Computed values

Calculations on trigonal Al2ScC2 (P-3m1) with r²SCAN yield a resistivity at 300 K of a square wire 8 nm wide in r2SCAN of 22.2 μΩ cm. Calculations on tetragonal TlRh4Mg2Ge (P4/mmm) with r²SCAN yield a resistivity at 300 K of a square wire 8 nm wide in r2SCAN of 30.3 μΩ cm. With r²SCAN, we obtain for rhombohedral PtLi2H (R-3m) a resistivity at 300 K of a square wire 8 nm wide in r2SCAN of 11.6 μΩ cm. With r²SCAN, we obtain for tetragonal Cu2Pd5Pr (I4/mmm) a resistivity at 300 K of a square wire 8 nm wide in r2SCAN of 19.4 μΩ cm. With r²SCAN, we obtain for rhombohedral Cu2NaSi (R-3m) a resistivity at 300 K of a square wire 8 nm wide in r2SCAN of 15.4 μΩ cm. Calculations on Mo3P2S2 (R3m) with r²SCAN yield a resistivity at 300 K of a square wire 8 nm wide in r2SCAN of 34.3 μΩ cm. With r²SCAN, we obtain for hexagonal Al3RuTh3Si2 (P-62m) a resistivity at 300 K of a square wire 8 nm wide in r2SCAN of 69.0 μΩ cm. Calculations on tetragonal Ag2Mg2Ba (I4/mmm) with r²SCAN yield a resistivity at 300 K of a square wire 8 nm wide in r2SCAN of 25.0 μΩ cm. With r²SCAN, we obtain for tetragonal Be2Ni4H (P4/mmm) a resistivity at 300 K of a square wire 8 nm wide in r2SCAN of 18.1 μΩ cm. With r²SCAN, we obtain for tetragonal Pd2LaP2 (I4/mmm) a resistivity at 300 K of a square wire 8 nm wide in r2SCAN of 34.9 μΩ cm. With r²SCAN, we obtain for rhombohedral Sc2PS (R-3m) a resistivity at 300 K of a square wire 8 nm wide in r2SCAN of 31.5 μΩ cm. With r²SCAN, we obtain for LuRh2In (Fm-3m) a resistivity at 300 K of a square wire 8 nm wide in r2SCAN of 48.4 μΩ cm. Calculations on hexagonal Cu2MgLa (P6_3/mmc) with r²SCAN yield a resistivity at 300 K of a square wire 8 nm wide in r2SCAN of 39.1 μΩ cm. Calculations on hexagonal Ni2YSrP2 (P6_3/mmc) with r²SCAN yield a resistivity at 300 K of a square wire 8 nm wide in r2SCAN of 23.4 μΩ cm. With r²SCAN, we obtain for orthorhombic Pd2Ca2Li (Immm) a resistivity at 300 K of a square wire 8 nm wide in r2SCAN of 13.1 μΩ cm. With r²SCAN, we obtain for KSr3Cu4 (P-6m2) a resistivity at 300 K of a square wire 8 nm wide in r2SCAN of 27.1 μΩ cm. Calculations on trigonal CaBaNa3N (P3m1) with r²SCAN yield a resistivity at 300 K of a square wire 8 nm wide in r2SCAN of 18.4 μΩ cm. With r²SCAN, we obtain for PtTl (P63/mmc) a resistivity at 300 K of a square wire 8 nm wide in r2SCAN of 21.4 μΩ cm. With r²SCAN, we obtain for tetragonal AgScH (P4/nmm) a resistivity at 300 K of a square wire 8 nm wide in r2SCAN of 19.9 μΩ cm. Calculations on cubic GaIrV6 (Pm-3) with r²SCAN yield a resistivity at 300 K of a square wire 8 nm wide in r2SCAN of 92.6 μΩ cm. With r²SCAN, we obtain for cubic Al2PtLi (Fm-3m) a resistivity at 300 K of a square wire 8 nm wide in r2SCAN of 17.5 μΩ cm. Calculations on tetragonal Al2Ga2La (I4/mmm) with r²SCAN yield a resistivity at 300 K of a square wire 8 nm wide in r2SCAN of 27.9 μΩ cm. Calculations on tetragonal AuAgSc (I4mm) with r²SCAN yield a resistivity at 300 K of a square wire 8 nm wide in r2SCAN of 23.3 μΩ cm. Calculations on tetragonal Ni2MgB2 (I4/mmm) with r²SCAN yield a resistivity at 300 K of a square wire 8 nm wide in r2SCAN of 21.5 μΩ cm.